Simulation summary

1. EuHfF7 (space group P21), (110) surface: DFT (r2SCAN) (remark: may be polar) surface energy 0.5 J/m2
2. YScZrO5 (space group P4mm): DFT (r2SCAN) formation energy -3.7 eV/atom